First-principles data

FeRh (100) (Pm-3m) on Sr2NI (11-20) (R-3m) by r2SCAN+rVV10 with HSE06 band edges (remark: this method failed a lab check: a barrier's change between two metals on one substrate) -> electron barrier 1.32 eV, hole barrier 1.48 eV
a-Nb0.6Hf0.4O2.3 gate dielectric on Si by r2SCAN with hybrid band edges (remark: a learned potential made the glass; this method failed its lab check) -> electron barrier 0.234 eV, hole barrier 3.859 eV
I4/mmm In(101) on P-3c1 Mg4Nb2O9(0001) by r2SCAN+rVV10 with HSE06 band edges (remark: this method failed a lab check: a barrier's change between two metals on one substrate) -> electron barrier 1.89 eV, hole barrier 3.36 eV
Si (001)/Cr interface by r2SCAN with HSE06 band edges -> electron barrier 0.49 eV, hole barrier 0.63 eV [experimental value: Cr on Si: Schottky barrier for electrons 0.61 eV (n-type Si), Schottky barrier for holes 0.5 eV (p-type)]
monolayer MoSSe (Se side down) on HfN(100) by r2SCAN+rVV10 with HSE06 band edges (remark: this method failed a lab check: a barrier's change between two contacts, against spectra) -> electron barrier 0.385 eV, hole barrier 1.562 eV
CdTe (001)/Ni2In3 interface by r2SCAN with HSE06 band edges (remark: this method failed its lab check) -> electron barrier 0.13 eV, hole barrier 1.12 eV
GaAs (110)/ErPt2 interface by r2SCAN with HSE06 band edges (remark: this method failed its lab check; 4f levels left out) -> electron barrier 0.60 eV, hole barrier 0.62 eV
Co2Si (101) (Pnma) on BAs (110) (F-43m) by r2SCAN+rVV10 with HSE06 band edges (remark: this method failed a lab check: a barrier's change between two metals on one substrate) -> electron barrier 1.22 eV, hole barrier 0.54 eV